Compound, Space group, Case, Method, Remark, Defect formation energy [eV]
Ca2RuZn3, R-3m, "neutral Ca-on-Ru antisite, 24-atom cell, from the pure elements", r²SCAN+D3(BJ)-ATM, -, 2.0
SrMgIrO6, P312, "neutral Sr interstitial, 27-atom cell, from the pure elements", DFT (PBEsol), -, -5.3
In5PtBa, No. 123, "neutral antisite platinum on the indium sublattice (3-fold site), 28-atom cell, chemical potentials of the pure elements", DFT (r2SCAN), -, 0.5
AlNiScO4, No. 74, "neutral antisite scandium on the nickel sublattice, 28-atom cell, chemical potentials of the pure elements", hybrid DFT (HSE06), not the ground state; doubtful: it includes the strain energy of another functional's geometry, -2.7
MgCdS2, P3m1, "neutral Mg vacancy (site 2 of 3), 48-atom cell, from the pure elements", BEEF-vdW, doubtful: it includes the strain energy of another functional's geometry, 5.8
NaZnSb, P4/nmm, "neutral Na interstitial, under -1.5% of biaxial strain in the (001) plane, 24-atom cell, from the pure elements", DFT (PBEsol), -, 1.1
ordered PtSe1.8Te0.2, No. 1, "neutral platinum vacancy defect (site 2 of 5), 30-atom cell, chemical potentials of the pure elements", MACE-MPA-0 (machine-learned potential), doubtful: it includes the strain energy of another functional's geometry, 2.1
TaHf3Se8, No. 164, "neutral hafnium vacancy defect (site 2 of 2), 36-atom cell, chemical potentials of the pure elements", rVV10, -, 6.6
CdPbSe2, No. 160, "neutral cadmium vacancy defect, 28-atom cell, chemical potentials of the pure elements", r²SCAN+rVV10, doubtful, 3.1
Al2Ga5As3Sb4, No. 44, "neutral antisite arsenic on the antimony sublattice (next to 1 Al and 3 Ga), 28-atom cell, chemical potentials of the pure elements", DFT (PBEsol), -, -0.4
BaAgZn2, R-3m, "neutral B interstitial, 32-atom cell, from the pure elements", DFT (PBEsol), -, 1.7
Cu4In3AlO8, C2/m, "neutral Cu vacancy (2-fold site), 32-atom cell, from the pure elements", hybrid DFT (HSE06), doubtful: it includes the strain energy of another functional's geometry, 1.8